Computed values

Pb2HfRuO6 in I4/m was studied in MACE-MPA-0 (machine-learned potential), where its lowest ω_opt(Γ) (< 0 if imaginary) equals -43.57 1/cm.

the Ti6CoCu5 (010) surface in Cmm2 (thickness t = 6.5 Å) was studied in DFT-LDA, where its mean density of states in a window of roughly ±0.2 eV centred on EF equals 0.873 states/eV per atom.

A neutral native bismuth interstitial (Bi_i) in Rh3Bi2S2 in I2_13 (28-site supercell, all Δμ = 0 relative to the elemental phases) was studied in r2SCAN meta-GGA, where its formation energy E_f equals 3.06 eV.

Within r2SCAN meta-GGA, Pb4SnSe5 in C2/m (remark: doubtful) is found to have an electron effective mass of 0.13 m₀.

A substitutional vanadium impurity at the copper site in CuO in P4_2/mmc (on 1 of 16 sublattice sites) was studied in r2SCAN meta-GGA (remark: doubtful: the cells may be in different spin or electronic states, so their differences needn't come from the stated change), where its lattice parameter along the a axis equals 2.886 Å, its unit-cell edge length c equals 5.197 Å, its mean dopant-site bond length (CN = 4) equals 1.912 Å and its volume change per atom equals 0.844 %.

Within r2SCAN meta-GGA, a substitutional boron impurity at the carbon site (BC) (site 3 of 3) in Ta3Mo5C4N4 in Cm (on 1 of 8 sublattice sites) is found to have a substitution energy of 0.55 eV.

Mo6CoRh in Pm-3 was studied in HSE06 hybrid DFT, where its mean density of states in a window of roughly ±0.4 eV centred on EF equals 0.613 states/eV per atom, its spin polarization around the Fermi energy equals -6.02 % and its maximum spin magnetic moment on a single atom equals 2.248 Bohr magnetons.

A freestanding sheet of MgWO4 in C2/c (thickness of 2 layers) was studied in r²SCAN+D3(BJ), where its orientationally averaged effective hole mass (harmonic average) equals 1.034 m₀.